Computed values

When Ti3Mn4Si4 (Immm) is calculated with r²SCAN (remark: metallic, and in good metals electrons carry most of the heat), the Pugh ratio (K/G) is 1.56, the longitudinal speed of sound is 7.09 km/s, the transverse speed of sound is 4.17 km/s, the average acoustic velocity is 4.62 km/s, the Debye temperature T_D is 573 K and the minimum lattice contribution to the thermal conductivity is 1.5 W/(m K).